Task: estimate the r2SCAN+rVV10 result for the (011) face of Si2NCl5 [P21/c, monoclinic] (Cl-terminated, with Cl, Cl, Cl and Si2Cl beneath).
Answer: tensile surface stress averaged over directions 0.1 N/m

Q: What does r²SCAN give for the (100) surface of Zr6Rh2N [C2/m] (ending in Rh over 2 Zr)?
A: The tensile surface stress averaged over directions is 1.0 N/m.

Task: estimate the r²SCAN result for the (11-20) face of AlFe3C [R-3m, rhombohedral] (terminated by a half layer of Fe, with FeAlC beneath).
Answer: tensile surface stress averaged over directions 1.4 N/m

Q: What does r²SCAN give for the (101) surface of Ruddlesden-Popper SrLa2Al2O7 [I4/mmm] (ending in half a plane of Sr over O)?
A: The tensile surface stress averaged over directions is 1.8 N/m.

Task: estimate the r²SCAN result for the (10-10) face of Cs2S2O6 [P63mc, hexagonal] (terminated by a half layer of Cs, with O beneath).
Answer: tensile surface stress averaged over directions 0.1 N/m

Q: What does r²SCAN give for the (010) face of Co2Gd3Ge4 [C2/m, monoclinic] (Co2Gd3Ge4-terminated, with Co2Gd3Ge4 beneath)?
A: The tensile surface stress averaged over directions is 1.2 N/m.

Task: estimate the r2SCAN+rVV10 result for the (011) surface of Ba2SiP2 [P21/c] (ending in Ba over BaP).
Answer: tensile surface stress averaged over directions 0.4 N/m

Task: estimate the r2SCAN+rVV10 result for the (10-1) surface of BaAgScTe3 [P21/m] (ending in Ba over Te).
Answer: tensile surface stress averaged over directions -0.3 N/m

Task: estimate the r²SCAN result for the (010) face of WP2 [Cmc21, orthorhombic] (P-terminated, with W beneath).
Answer: tensile surface stress averaged over directions 1.9 N/m

Q: What does r²SCAN give for the (110) face of Tl5Sm3 [Cmcm, orthorhombic] (Tl-terminated, with Sm beneath)?
A: The tensile surface stress averaged over directions is 0.9 N/m.

Q: What does r²SCAN give for the (110) face of AlNi9B8 [Cmcm, orthorhombic] (B-terminated, with Ni3B2 beneath)?
A: The tensile surface stress averaged over directions is 4.3 N/m.

Task: estimate the r2SCAN+rVV10 result for the (100) surface of SbTeSe [C2/m] (ending in Te over Se).
Answer: tensile surface stress averaged over directions 0.5 N/m

Task: estimate the r²SCAN result for the (0001) face of Zn4HfMg [P6/mmm, hexagonal] (terminated by a half layer of Mg, with 2 Zn beneath).
Answer: tensile surface stress averaged over directions 0.1 N/m

Q: What does r²SCAN give for the (110) face of AlNi2O4 [Fd-3m, cubic] (terminated by a half layer of NiO2, with NiAlO2 beneath)?
A: The tensile surface stress averaged over directions is -0.5 N/m.

Task: estimate the r²SCAN result for the (001) surface of BaCu5AgP2 [P4/mmm] (ending in half a plane of Ba over P).
Answer: tensile surface stress averaged over directions -0.8 N/m

Task: estimate the r²SCAN result for the (211) face of CrDyB4 [Pbam, orthorhombic] (CrDyB4-terminated, with CrDyB4 beneath).
Answer: tensile surface stress averaged over directions 1.4 N/m

Q: What does r²SCAN give for the (21-34) face of VBi6O12 [R-3, rhombohedral] (terminated by 4 O, with O beneath)?
A: The tensile surface stress averaged over directions is -0.9 N/m.

Q: What does r²SCAN give for the (110) face of MnTe2 [Pnnm, orthorhombic] (Te-terminated, with Te and 2 Mn beneath)?
A: The tensile surface stress averaged over directions is 1.2 N/m.

Task: estimate the r²SCAN result for the (010) face of Ga4Pt2Sc3 [C2/m, monoclinic] (Ga4Pt2Sc3-terminated, with Ga4Pt2Sc3 beneath).
Answer: tensile surface stress averaged over directions 1.9 N/m

Q: What does r2SCAN+rVV10 give for the (111) face of HgTlAsS3 [Cmce, orthorhombic] (S-terminated, with TlS beneath)?
A: The tensile surface stress averaged over directions is 0.1 N/m.

Q: What does r²SCAN give for the (010) face of CoY3Si3 [C2/m, monoclinic] (CoY3Si3-terminated, with CoY3Si3 beneath)?
A: The tensile surface stress averaged over directions is 1.4 N/m.

Task: estimate the r2SCAN+rVV10 result for the (001) face of Ge2SbTe4 [C2/m, monoclinic] (Te-terminated, with Ge beneath).
Answer: tensile surface stress averaged over directions 0.0 N/m

Task: estimate the r2SCAN+rVV10 result for the (010) face of ordered GeTe0.75Se0.25 [P2/c, monoclinic] (Te-terminated, with Se beneath).
Answer: tensile surface stress averaged over directions 0.5 N/m

Task: estimate the r²SCAN result for the (001) face of matlockite-type TbOCl (Cl-terminated, with Tb beneath) (remark: 4f levels left out).
Answer: tensile surface stress averaged over directions 2.0 N/m

Q: What does r²SCAN give for the (01-12) face of Mg17Y2 [R-3m, rhombohedral] (terminated by a half layer of Mg, with 3 Mg and 3 Mg beneath)?
A: The tensile surface stress averaged over directions is 0.5 N/m.

Q: What does r²SCAN give for the (112) surface of La2MgPt4Si3 [P-4m2] (ending in PtSi over La2MgPt2Si)?
A: The tensile surface stress averaged over directions is 0.9 N/m.

Q: What does r²SCAN give for the (10-11) face of CuCaAs [P63/mmc, hexagonal] (terminated by a half layer of Ca, with Cu beneath)?
A: The tensile surface stress averaged over directions is -0.2 N/m.

Task: estimate the r²SCAN result for the (001) surface of Sr2PdO3 [Immm] (ending in O over Sr).
Answer: tensile surface stress averaged over directions 2.0 N/m

Q: What does r2SCAN+rVV10 give for the (001) face of K3Os(SO2)(CN)4·H2O [P-1, triclinic] (terminated by H (out of NH), with H, O, 2 K, 2 N, O, 2 C, N (out of NH) and S beneath)?
A: The tensile surface stress averaged over directions is -0.2 N/m.

Task: estimate the r2SCAN+rVV10 result for the (001) face of HgAg2GeSe4 [I-42m, tetragonal] (terminated by a half layer of Ag, with 2 Se beneath).
Answer: tensile surface stress averaged over directions 0.3 N/m

Task: estimate the r²SCAN result for the (100) face of CdNi4Lu [F-43m, cubic] (terminated by a half layer of Lu, with 2 Ni beneath).
Answer: tensile surface stress averaged over directions 1.6 N/m

Q: What does r2SCAN+rVV10 give for the (114) face of In3CuP2Te2 [P-4m2, tetragonal] (In3CuP2Te2-terminated, with In3CuP2Te2 beneath)?
A: The tensile surface stress averaged over directions is 0.4 N/m.